First-principles data

Crystal & Symmetry & System & Theory & Theoretical band gap E$_{g}$ [eV] \\
\hline
Ba$_{x}$Sr$_{1-x}$MoO$_{4}$ (x = 0.1) & #88 & random substitutional alloy & HSE & 5.27 \\